compound  space group  case  theory  volume per atom [Å³/atom]
monoclinic In₅N₃As₂  C2, monoclinic  -  GGA-PBEsol  19.6
orthorhombic zirconium titanium molybdenum silicide (ZrTiMo₂Si₂)  Pmn2₁, orthorhombic  -  HSE  15.8
Pb4HgS4Te  I4/m  -  GGA-PBEsol  26.2
trigonal Gd₂CN₂O₂  P-3m1, trigonal  -  MACE-MPA-0 (machine-learned potential)  14.9
monoclinic gallium telluride (Ga₅Te₆)  C2/m, monoclinic  -  HSE  26.1
orthorhombic HOF  P2₁2₁2₁, orthorhombic  -  rev-vdW-DF2  9.2
trigonal Au₅Sn₄Bi intermetallic  P3m1, trigonal  -  PET-OMAD-S (machine-learned potential)  23.5
tetragonal ordered BaSe₀.₅Te₀.₅  P4/nmm, tetragonal  -  HSE  46.4
MgHCl  P63/mmc  +1.5% biaxial strain in the (11-20) plane  GGA-PBEsol  19.9
tetragonal zinc zirconium oxide (ZnZrO₃)  I4/mcm, tetragonal  -  BLYP  13.2
monoclinic W₂Ba₄SO₇  C2/m, monoclinic  -  PET-MAD-S 1.6 (machine-learned potential)  16.8
monoclinic Ta₅Au intermetallic  C2/m, monoclinic  -  HISS  17.8
tetragonal Ti₂Al₃ intermetallic  I4/mmm, tetragonal  -  r²SCAN  16.0
monoclinic platinum iron phosphide (PtFeP₂)  P2₁/m, monoclinic  -  PET-OMat-S (machine-learned potential)  13.4
orthorhombic Nb₆AgPd₃ intermetallic  Amm2, orthorhombic  -  r²SCAN  17.0
orthorhombic In₂B₄N₃As₃  Amm2, orthorhombic  -  rVV10  16.8